{"compound": "amorphous InGaZnO4 (cooled at 3 K/ps)", "system": "O atom (neighbours Ga at 1.94 Å (which has 5 O), Zn at 2.00 Å (4 O), Zn at 2.00 Å (4 O), Ga at 2.05 Å (4 O); 2.39 Å from the defect) at interstitial H (charge -1; as H on metal; nearest metals Ga at 1.7 Å, Zn at 1.9 Å, Ga at 2.4 Å, Ga at 2.6 Å and Ga at 3.2 Å)", "method": "HSE06 on r2SCAN geometries", "remark": "such values missed their lab check; a learned potential made the glass; usually not the lowest form at this charge", "nuclear quadrupole coupling constant C_Q of ¹⁷O [MHz]": 2.10, "quadrupole asymmetry parameter η": 0.81}